cubic Y$_{3}$Pd$_{3}$Sb$_{4}$ [I$\bar{4}$3d, #220]
functional: r²SCAN+rVV10, with independent particles
365 nm k value of the film: 2.54
thin-film refractive index (n) at λ = 365 nm: 3.31

orthorhombic Lu$_{3}$TaO$_{7}$ [C222$_{1}$, #20]
functional: r²SCAN with the gap of HSE06, with independent particles
365 nm k value of the film: 0.00
thin-film refractive index (n) at λ = 365 nm: 2.11

Hf3Ni2Si3 [Cmcm]
functional: r²SCAN
formation enthalpy: -0.90 eV atom⁻¹

ThCr2Si2-type BaCo$_{2}$As$_{2}$ [I4/mmm, #139]
functional: r²SCAN
formation enthalpy: -0.63 eV atom⁻¹